Calculated properties

amorphous SiO2 surface bearing 4.1 OH groups per nm², bis(cyclopentadienyl)dihydridomolybdenum adsorbed on a full inhibitor layer of bis(dimethylamino)dimethylsilane (bound by SiMe2(NMe2)2 + H* → SiC4H12N* + C2H7N; 2.1 per nm²), less one molecule per cell,, A = 1.45 nm² per cell by transition-state theory on ωB97M-V//r2SCAN+rVV10 (remark: not checked against measurements; one patch of a glass that a learned potential made; the reference layer relaxed to a lower form; the slab has a lower form; with estimated vibrations) => Arrhenius activation energy for molecular desorption (250 °C) 0.77 eV, log10 of the rate constant for non-dissociative desorption in s⁻¹ at 150 °C 7.9, log10 of the rate constant for non-dissociative desorption in s⁻¹ at 250 °C 9.7, log10 of the rate constant for non-dissociative desorption in s⁻¹ at 350 °C 10.8